First-principles data

crystal  space group  system  method  remark  result
Sr₂H₄SeS₃  Cm  -  HSE06+D3(BJ)  without LO-TO splitting  ω_max(Γ) 2714 cm^-1
BiSb3S4Te2  Cm  +1% uniaxial strain along [010]  r2SCAN+D3(BJ)-ATM+SOC  -  calculated lowest direct bandgap 0.355 eV
Cu₂AgVTe₄  P-42m  -  DFT (PBEsol)  -  G_VRH 15.54 GPa; polycrystalline Young's modulus (Hill) 39.72 GPa; ω_max(Γ) of the simulation cell 280.2 cm^-1; VRH Poisson's ratio 0.278; polycrystalline longitudinal sound velocity 2.840 km/s; shear sound speed (polycrystalline) 1.574 km/s
ScZrAl4  F-43m  -  DFT (PBEsol)  -  electron-phonon interaction constant lambda 0.112; electron MFP at 300 K 14.41 nm
SrPbCu2O2Te2  P3m1  -  optB88-vdW  -  average volume per atom 22.7 A^3/atom
HgSnSe  Cmme  -  HISS+SOC  -  calculated band gap 0.00 eV
NaYO₂  P6₃/mmc  -2% uniaxial strain along [11-20]  r2SCAN+SOC  -  E(ε) − E(0) 3.762 meV per atom; uniaxial stress (tension positive) -4.336 GPa
Ba2LaBiO6  C2/m  -3% uniaxial strain along [010]  PET-OMAD-S+D3(BJ) (machine-learned potential)  -  average volume per atom 16.4 A^3/atom
ordered Sr₀.₅Ba₀.₅CuAs  P-3m1  -  hybrid DFT (HSE06)  -  ΔH_f -0.93 eV atom⁻¹
NiMoO₃  R-3  +2% biaxial strain in the (0001) plane  DFT (r2SCAN)  -  ε_zz (z normal to the (0001) plane) -1.894 %
K4PdPtS4  Cm  -  DFT (PBEsol)  -  ΔH_f -0.95 eV atom⁻¹
ZnGeO₃  Amm2  -  rigid-ion Morse (force field)  -  average volume per atom 14.0 A^3/atom
AgCuAl₂Se₄  I-42m  -  GW (G0W0@HSE06)  -  calculated lowest direct bandgap 1.968 eV
BaPtGa₃  I4mm  -  LDA (VWN)  -  electronic density of states near the Fermi level (within about 0.2 eV) 0.496 states/eV per atom
HfTiPtS₆  P3m1  -  r2SCAN+rVV10+SOC  -  average volume per atom 20.3 A^3/atom
CaMgGe₂Al  I-4m2  -  r2SCAN+D3(BJ)  -  electronic density of states near the Fermi level (within about 0.2 eV) 0.309 states/eV per atom
In₂AlN₃  P-3m1  +1.6% biaxial strain in the (0001) plane  DFT (r2SCAN)  -  average volume per atom 11.5 A^3/atom
Ge2STe  R-3m  -  hybrid DFT (HSE06)  -  average volume per atom 22.9 A^3/atom
PbTiAlSnO6  Pm  -  OFR2  -  average volume per atom 12.3 A^3/atom
IrPt₄  I4/m  -2% uniaxial strain along [110]  DFT (r2SCAN)  -  c lattice constant 3.951 Å; density 21.57 g/cm3; mean NN distance 2.719 Å; minimum first-shell distance around Pt 2.717 Å; distance from Pt to its farthest first-shell neighbor 2.809 Å; mean lateral strain ε_lat 0.752 %
Y2CuZnP2O2  P-4m2  -  DFT (PBEsol)  -  ΔH_f -1.85 eV atom⁻¹
ordered In₀.₈₇₅Al₀.₁₂₅Sb  F-43m  -  DFT (r2SCAN)  without LO-TO splitting  ω_max(Γ) 283 cm^-1
4H-Ge  P6₃/mmc  -0.8% uniaxial strain along [11-20]  GFN1-xTB (tight binding)  -  E(ε) − E(0) 0.453 meV per atom; uniaxial stress (tension positive) -0.724 GPa
Sc₄O₂SbTe  P-6m2  -  DFT (r2SCAN)  doubtful  phonon resistivity ρ_ph parallel to c at T = 300 K 309.3 micro-ohm cm; electron-phonon interaction constant lambda 0.530